| formula | symmetry | case | theory | remark | magnetization M [μB per atom] |
|---|---|---|---|---|---|
| Mn7S3Te4 | Imm2 | - | HISS | not the ground state | 2.50 |
| V2Fe3Al | P4/mmm | - | PBEsol | - | 0.12 |
| WHfMoO₆ | P312, No. 149 | - | r2SCAN | - | 0.22 |
| YCrF₆ | R3̄, No. 148 | (0001) in-plane biaxial strain of -4.5% | r2SCAN+rVV10 | - | 0.38 |
| CmNi₂ | Fd3̄m, No. 227 | - | AM05+SOC | - | 0.00 |
| TiCrN₂ | P4/mmm, No. 123 | - | PBEsol | - | 0.60 |
| FeRh₃Al₂ | P4/mmm, No. 123 | uniaxial strain ε = -1.5% along [100] | HISS | - | 0.71 |
| RuAlCl6 | R-3m | - | optPBE-vdW | not the ground state | 0.00 |
| χ-WCo₃ | - | (0001) in-plane biaxial strain of -2% | PBEsol | - | 0.16 |
| Co₃Si | Pm3̄m, No. 221 | (111) in-plane biaxial strain of +0.75% | MGGAC | - | 1.15 |
| MnTe | Cmc2₁, No. 36 | uniaxial strain ε = +1.6% along [100] | PBEsol | - | 0.00 |
| MnTeF | P3m1 | on the lattice of MnSeF | r2SCAN+SOC | - | 1.47 |